First-principles data

GGA-PBE run on CrPtSe4, two-dimensional crystal (remark: doubtful: the cell and its end members may not have kept one structure) finished: ΔE_mix vs. isostructural 2D CrSe2 and 2D PtSe2 = 52.15 meV/atom